Simulation summary

CrTi5 [Cmmm], +4.5% shear, axes [001] and [010] by rMS-RPBEl => density of states within about 0.2 eV of the Fermi level 1.179 states/eV per atom
ZnLaCa [I4mm], +0.8% strain applied along the [100] axis by vdW-DF-C09 => density of states within about 0.2 eV of the Fermi level 0.785 states/eV per atom, mean Fermi velocity 3.100 10⁵ m/s, energy relative to the unstrained cell 0.349 meV/atom, uniaxial stress, positive in tension 0.382 GPa
1T-niobium disulfide [P-3m1] by r2SCAN+D3(BJ) => density of states within about 0.2 eV of the Fermi level 0.598 states/eV per atom, mean Fermi velocity 4.534 10⁵ m/s, energy relative to the R3m structure 20.58 meV/atom
MoRu5Si4 [P4/mmm] by r2SCAN => density of states within about 0.2 eV of the Fermi level 0.270 states/eV per atom, shear modulus (Hill average) 122.2 GPa, Young's modulus (Hill average) 320.9 GPa, elastic constant C11 538.2 GPa, elastic constant C12 144.6 GPa, elastic constant C13 175.4 GPa
CuCaAsF [P4/nmm], +1% strain applied along the [100] axis by MS1 => density of states within about 0.2 eV of the Fermi level 0.342 states/eV per atom
Cu2NbTi3 [P4/mmm] by WC => density of states within about 0.2 eV of the Fermi level 1.456 states/eV per atom
MnFe2Co4Pd2 [P3m1] by HSE06 => density of states within about 0.2 eV of the Fermi level 0.366 states/eV per atom, spin polarisation near the Fermi level -42.36 %, largest spin moment on one atom 3.602 μB
NbB3 [R-3m] by PBEsol => density of states within about 0.2 eV of the Fermi level 0.096 states/eV per atom
PdY [Cmcm] by r2SCAN => density of states within about 0.2 eV of the Fermi level 0.662 states/eV per atom, mean Fermi velocity 4.844 10⁵ m/s, shear modulus (Hill average) 27.81 GPa, Young's modulus (Hill average) 75.56 GPa, Poisson's ratio (Hill average) 0.358, longitudinal speed of sound in a polycrystal 4.169 km/s
Al5NiAgRh [P3m1], external pressure of 2 GPa by optB88-vdW => density of states within about 0.2 eV of the Fermi level 0.232 states/eV per atom
ScRhGeAl4 [P4/mmm] by LDA => density of states within about 0.2 eV of the Fermi level 0.330 states/eV per atom
Ni3Co2 [I4/mmm] by PBEsol (remark: doubtful) => density of states within about 0.2 eV of the Fermi level 1.021 states/eV per atom, largest spin moment on one atom 1.660 μB